First-principles data

trigonal lithium ruthenium nitride LiRu8N in P3m1 / r2SCAN / shear modulus of elasticity: 116 GPa / modulus of elasticity: 299 GPa
MgP4Te in Pc / HSE06 / computed minimum direct energy gap: 0.78 eV / computed Eg^SOC: 0.78 eV
rhombohedral ordered Hg0.5Zn0.5Br2 in R-3m / r2SCAN+rVV10 / ρ: 5.97 g/cc / energy relative to competing phases: 50 meV atom⁻¹ / atomization energy per atom: 2.12 eV per atom
orthorhombic Ge2As2S7 in Fdd2 / r2SCAN / formation energy: -0.28 eV per atom
tetragonal vanadium molybdenum oxide V2MoO6 in P42/mnm / r2SCAN / ρ: 5.26 g/cc / energy relative to competing phases: 18 meV atom⁻¹ / atomization energy per atom: 6.01 eV per atom
FeTaO4 in Cmmm, temperature: 300, grain: 20 / Boltzmann equation in PET-OMat, on a structure that the potential relaxed and DFT didn't / MLIP-BTE fraction of phonon thermal conductivity arising from intermode tunneling at room temperature: 3.11 % / MLIP-BTE ratio of four-phonon to total scattering for heat-conducting modes at room temperature: 9.9 % / mean free path above which phonons carry half of the heat at room temperature (Boltzmann transport, machine-learned potential): 17.1 nm / lattice thermal conductivity κa at room temperature (Boltzmann transport, ML potential): 11.27 W m-1 K-1 / κ_lat along the b axis at room temperature from the phonon Boltzmann equation with a machine-learned potential: 5.69 W m-1 K-1 / lattice thermal conductivity along the c axis at room temperature (BTE, MLIP): 20.06 W m-1 K-1
orthorhombic vanadium nickel gallium germanide V2Ni2Ga2Ge7(011) surface in Imm2, without spin polarization / r2SCAN (remark: may be polar) / E_surf: 1.41 J m⁻²
monoclinic Sn2FeSbO8(11-1) surface in P2 / r2SCAN+U (remark: may be polar) / E_surf: 1.55 J m⁻²